Calculated properties

Formula; Symmetry; Case; Functional; Atomic volume [A^3/atom]
Cd5HgSe3Te3; Cm; -0.5% [100] uniaxial strain; Stillinger-Weber (force field); 31
TaMo; Cmmm; -; SevenNet-l3i5 (machine-learned potential); 17